Computed values

| crystal | symmetry | functional | remark | result |
|---|---|---|---|---|
| CsCdP | P-6m2 | HLE16 | doubtful | hole eff. mass (directional harmonic avg.) 0.275 m₀ |
| In4SSe5 | Cm | optB88-vdW | - | hole eff. mass (directional harmonic avg.) 0.630 m₀ |
| Zn2Al2Se5 | P-3m1 | r2SCAN+D3(BJ) | - | hole eff. mass (directional harmonic avg.) 0.587 m₀ |
| Li2MgSSe3Sn | P1 | DFT-PBEsol | - | hole eff. mass (directional harmonic avg.) 0.548 m₀; Voigt–Reuss–Hill shear modulus 12.78 GPa; Young's modulus (Voigt–Reuss–Hill average) 34.00 GPa; Poisson's ratio (Voigt–Reuss–Hill average) 0.331; longitudinal wave speed cL in a polycrystal 3.740 km/s |
| LiO2RbZn | C2/m | DFT-PBEsol | - | hole eff. mass (directional harmonic avg.) 1.357 m₀; Voigt–Reuss–Hill shear modulus 30.69 GPa; Young's modulus (Voigt–Reuss–Hill average) 78.81 GPa; Poisson's ratio (Voigt–Reuss–Hill average) 0.284; longitudinal wave speed cL in a polycrystal 4.663 km/s; polycrystalline transverse sound velocity 2.562 km/s |
| Br5IInRb2Sc | P1 | DFT-PBEsol | - | hole eff. mass (directional harmonic avg.) 0.757 m₀; Voigt–Reuss–Hill shear modulus 4.89 GPa; Young's modulus (Voigt–Reuss–Hill average) 13.33 GPa; highest zone-center phonon frequency of the computed cell 233.7 cm⁻¹; mixing energy relative to Rb2ScInI6 and Rb2ScInBr6 in the R-3 structure -2.947 meV/atom; Poisson's ratio (Voigt–Reuss–Hill average) 0.361 |
| CrF6InPb | P3 | TM | - | hole eff. mass (directional harmonic avg.) 2.592 m₀; maximum site-projected spin moment 2.807 μB |
| potassium hexachloroplumbate | P-3m1 | DFT (r2SCAN) | doubtful | hole eff. mass (directional harmonic avg.) 1.631 m₀ |
| B2BaSe6Si | P1 | DFT (r2SCAN) | doubtful | hole eff. mass (directional harmonic avg.) 1.383 m₀ |
| B3As2N | Cmc21 | DFT-PBEsol | - | hole eff. mass (directional harmonic avg.) 0.417 m₀; Voigt–Reuss–Hill shear modulus 168.8 GPa; Young's modulus (Voigt–Reuss–Hill average) 389.4 GPa; highest zone-center phonon frequency of the computed cell 924.4 cm⁻¹; mixing energy relative to BN and BAs in the P63mc structure 322.2 meV/atom; Poisson's ratio (Voigt–Reuss–Hill average) 0.153 |
| AlGa2In2P5 | Imm2 | r2SCAN-L | - | hole eff. mass (directional harmonic avg.) 0.253 m₀ |
| BCu2GaTe4 | I-4 | PBEsol+D3(BJ) | - | hole eff. mass (directional harmonic avg.) 0.189 m₀ |
| GaN4ScY2 | Pmmm | DFT (LDA) | - | hole eff. mass (directional harmonic avg.) 0.308 m₀ |
| Rb2ScInBr6 | R-3 | DFT-PBEsol | doubtful | hole eff. mass (directional harmonic avg.) 0.809 m₀ |
| Ca4PNBr2 | P2/m | DFT-PBEsol | doubtful | hole eff. mass (directional harmonic avg.) 0.695 m₀ |
| ZnBi2F8 | C2/m | r2SCAN+rVV10 | - | hole eff. mass (directional harmonic avg.) 1.412 m₀ |
| F6MnPb | R-3m | r2SCAN+rVV10 | doubtful | hole eff. mass (directional harmonic avg.) 3.183 m₀ |
| PtSeSr2 | R-3m | TASK | doubtful | hole eff. mass (directional harmonic avg.) 0.502 m₀ |
| H5IrSr2 | I4mm | mBEEF | - | hole eff. mass (directional harmonic avg.) 1.030 m₀ |
| Hg6SSe5 | C2 | DFT (LDA) | - | hole eff. mass (directional harmonic avg.) 0.864 m₀; mixing energy relative to HgSe and HgS in the P3221 structure 2.431 meV/atom |
| Sr4MgAsP7 | Cm | DFT-PBEsol | doubtful | hole eff. mass (directional harmonic avg.) 0.812 m₀ |
| Ag2GaS4Sc | I-4 | r2SCAN+D3(BJ)-ATM | - | hole eff. mass (directional harmonic avg.) 2.133 m₀ |
| GeHf2O8Sn | I-4m2 | r2SCAN+D3(BJ)-ATM | - | hole eff. mass (directional harmonic avg.) 1.585 m₀; highest zone-center phonon frequency of the computed cell 896.0 cm⁻¹; mixing energy relative to HfGeO4 and HfSnO4 in the I41/amd structure 11.37 meV/atom |
| Ga2Al2N3P | Cmm2 | optB86b-vdW | doubtful: the gap is so narrow that the bands may be inverted | hole eff. mass (directional harmonic avg.) 0.344 m₀ |